DFT results

Ir(111) with one fcc-bound O atom per four top-layer Ir atoms (2×2 periodicity), surface O atom (bonded to 3 Ir, and to Hf of the adsorbate; 0.1 Å above the adsorbate-free surface's top heavy atom) beside intact adsorbed Hf(NMe2)4, coverage 0.98 per nm²; r²SCAN ΔSCF on r²SCAN+rVV10 geometries (remark: its lab check passed, but had no case like this); core-level O 1s binding energy (from the Fermi level, calibrated to one measured line) 530.41 eV
aminated m-HfO$_2$(001) (3.8 μ-NH$_2$ nm⁻², 3.8 μ-OH nm⁻²), surface O atom (bonded to H and 2 Hf, and to Hf of the adsorbate; donating an H bond to O; 0.9 Å below the adsorbate-free surface's top heavy atom) beside the adsorbed product of the step N-H* + Hf(NMe2)4 → N-Hf(NMe2)3* + HNMe2, coverage 0.95 per nm²; HSE06 ΔSCF on r²SCAN+rVV10 geometries (remark: its lab check passed, but had no case like this; the surface is metastable, as it has a lower form; the product may have lower forms); core-level O 1s binding energy (from the vacuum level of the adsorbate-free surface, calibrated to one measured line) 536.01 eV; core-level O 1s binding-energy shift (relative to the substrate's own line) 1.31 eV
S at the Σ5 (210)[001] symmetric tilt grain boundary in fcc Rh, most stable site, one solute atom per 0.81 nm²; r²SCAN; shortest S-Rh distance from the solute 2.18 Å; Bader charge of the S solute -0.28 e; Voronoi volume of the S solute 11.4 Å³
gas-phase dissociation thd → (CH3)3CC(O)CHCO + tBu, parent molecule: the neutral radical of the 2,2,6,6-tetramethyl-3,5-heptanedionato ligand; B2GP-PLYP-D3(BJ)//ωB97X-D3(BJ) (remark: not checked against measurements); bond dissociation energy at 0 K 0.74 eV
a-InGaZnO$_4$ model prepared by cooling at 270 K/ps, O atom (bonded to 1 In and 3 Zn; 3.70 Å from the defect) at an O vacancy holding one H (charge -1; as H on metal; the missing O was bonded to 2 In and 1 Ga; nearest metals Zn at 1.7 Å, In at 2.0 Å, In at 2.5 Å, Zn at 3.0 Å and Ga at 3.5 Å); r²SCAN (remark: such values missed their lab check; a learned potential made the glass; it may ionize in a larger cell; metals trap two of the electrons, and in HSE06 such forms are almost never as stable as charge +1); quadrupole coupling C_Q of ¹⁷O 2.56 MHz; field-gradient asymmetry η 0.82
otherwise H-covered Si(110), band of the bend of H bonded to two Si (one mode per cell) at the reacting site after the step SiH2Cl* → SiH* + HCl(g) (at two bonded surface atoms (Ge-SiH2Cl and Ge-H)), 1.3 nm² cell; rev-vdW-DF2 (remark: not checked against measurements; the product may have lower forms); infrared intensity (per cell, field normal to the surface) 2.0 km/mol
Ga$_2$O$_3$ (amorphous), O atom (bonded to 3 Ga; 3.99 Å from the defect) at interstitial H (charge -1; as a hydroxyl; nearest metals Ga at 2.6 Å, Ga at 2.6 Å, Ga at 2.8 Å, Ga at 2.9 Å and Ga at 3.1 Å); r²SCAN (remark: not checked against measurements; a learned potential made the glass; metals trap two of the electrons, and in HSE06 such forms are almost never as stable as charge +1; includes a lasting rearrangement of the glass; without the cell's charged background, about 0.2 eV higher per unit of positive charge; with the core hole its sign may differ); initial-state O 1s binding-energy shift (relative to its element's mean in the defect-free film) -0.39 eV; initial-state O 1s binding-energy shift (relative to the same atom without the defect) 0.06 eV
TiSi$_2$ (titanium disilicide) (Fddd), neutral vacancy on the Si sublattice (V$_{\mathrm{Si}}$); RPBE on r²SCAN geometries (remark: not checked against measurements); formation energy (against bulk Si) 2.34 eV
isolated Au atom on substrate-free single-layer h-BN with a 21.8° misorientation tilt boundary of pentagons and heptagons having homonuclear B-B bonds; RPBE on r²SCAN+rVV10 geometries (remark: not checked against measurements; from below, a trap on the path costs more to leave); barrier to pass through the sheet from where it lands (from above) 4.56 eV; barrier to pass through the sheet from where it lands (from below) 3.75 eV
gas-phase reaction WCp(CO)2(NO) → W(CO)2(NO) + Cp; a collision-limit estimate on r²SCAN-D4//PBE0-D3(BJ) (remark: not checked against measurements); log10 of an upper bound on the high-pressure rate constant in s⁻¹ (200 °C) -37.3; log10 of an upper bound on the high-pressure rate constant in s⁻¹ (300 °C) -27.1; log10 of an upper bound on the high-pressure rate constant in s⁻¹ (400 °C) -20.0
gas-phase dissociation MoCl3(OtBu)⁺ → MoCl3 + OtBu⁺ (rearranged); ωB97M-V//ωB97X-D3(BJ) (remark: not checked against measurements); dissociation energy at 0 K 1.36 eV
amorphous phase of In-Ga-Zn-O with 1:3:2 cation stoichiometry, Zn atom (bonded to 4 O; 3.55 Å from the defect) at an O vacancy holding one H (charge +1; as H on metal; the missing O was bonded to 2 In, 1 Ga and 1 Zn; nearest metals In at 2.1 Å, In at 2.2 Å, Ga at 2.2 Å, Zn at 2.6 Å and Zn at 3.6 Å); r²SCAN (remark: such values missed their lab check; a learned potential made the glass); quadrupole coupling C_Q of ⁶⁷Zn 20.7 MHz; field-gradient asymmetry η 0.77